formula  system  theory  remark  layer-resolved out-of-plane cation–anion polar shift (cation layer 13) [angstrom]  layer-resolved out-of-plane cation–anion polar shift (cation layer 14) [angstrom]  layer-resolved out-of-plane cation–anion polar shift (cation layer 15) [angstrom]  layer-resolved out-of-plane cation–anion polar shift (cation layer 16) [angstrom]  layer-resolved out-of-plane cation–anion polar shift (cation layer 17) [angstrom]
(001)-oriented SrRuO₃/P4mm-BaTiO₃/SrRuO₃ heterostructure with SrO-terminated electrodes under short-circuit boundary conditions  ferroelectric thickness 17 cation layers, TiO₂ terminal planes, -1% strain along both in-plane axes, cubic perovskite SrRuO₃ contacts strained to match the film, abrupt interfaces, one domain, first layer next to the electrode that P points away from  r2SCAN+rVV10  not checked against measurements  0.12  0.10  0.12  0.10  0.08